Simulation summary

Crystal, Symmetry, Case, Functional, Remark, E_f [eV/atom]
TiHgCu2S4, I-42m, -, LDA, doubtful: it includes the strain energy of another functional's geometry, -0.70
TiPbO2S, P4/mmm, -, LDA, -, -2.01
ordered W0.5Mo0.5S2, -, 2D sheet, SevenNet-l3i5 (machine-learned potential), -, -0.70
BaMnPBi, I4/mmm, -, SevenNet-0 (machine-learned potential), -, -0.61